clean (100)-oriented TiN surface, reaction [C2H3O2]* + RuCpEt(CO)2 → [C2H3O2]Ru(C5H5)Et(CO)* + CO (RuCpEt(CO)2 = dicarbonyl(cyclopentadienyl)(ethyl)ruthenium) at a full inhibitor layer of acetic acid (bound by AcOH → C2H3O2* + ½ H2; 5.6 per nm²), less one molecule per cell,, 1.78 nm² cell, gas at 10 Pa
functional: transition-state theory on optB88-vdW//r2SCAN+rVV10
remark: not checked against measurements; from a constrained structure, not a true saddle; the final products' energy is unknown; with estimated vibrations
log10 of the net rate per site in s⁻¹, ignoring competing reactions (150 °C): -29.2
log10 of the net rate per site in s⁻¹, ignoring competing reactions (250 °C): -23.0
log10 of the net rate per site in s⁻¹, ignoring competing reactions (350 °C): -19.6